Computed values

Ta2NiSi2 [C2/m], (112) surface, no spin; DFT-r2SCAN; surface energy: 2.31 J/m²
MgSn2As2 [R-3m], (0001) surface; r2SCAN+rVV10; surface energy: 0.37 J/m²
Fe48Sn15As [Fmm2]; DFT-r2SCAN; density: 8.36 g/cm³; energy above competing phases: 69 meV/atom; cohesive energy: 4.25 eV/atom; states at Fermi level: 0.56 per eV per atom
Sb2AsTe2 [C2/m]; DFT-HSE06; computed band gap: 0.00 eV